RhAsTe, (001) film, about 12 Å thick, with Bi for the outermost As; DFT-HSE06; E_vac − E_CBM: 4.28 eV